Simulation summary

## monoclinic arsenic(III) selenide, F-on-Se substitution, on the 4e site with 2 As neighbours at a mean 2.41 Å
DD-RSH-CAM results
distance from the F atom to its nearest neighbour, As (charge +1): 1.74 Å
displacement of the F atom from the lattice site (charge +1): 0.69 Å
distance from the F atom to its nearest neighbour, As (charge 0): 1.74 Å
displacement of the F atom from the lattice site (charge 0): 0.72 Å
distance from the F atom to its nearest neighbour, As (charge -1): 1.75 Å
displacement of the F atom from the lattice site (charge -1): 1.17 Å